Simulation summary

formula  symmetry  system  theory  upper cut-off frequency enclosing 50% of the integrated spectral thermal conductivity κ(ω) [cm⁻¹]  upper cut-off frequency enclosing 90% of the integrated spectral thermal conductivity κ(ω) [cm⁻¹]
Fe₃Al₂Si₃  No. 2  temperature: 600 K  r2SCAN  97  275
ordered Sr₀.₅Ca₀.₅F₂  No. 141  temperature: 300 K  r2SCAN  72  228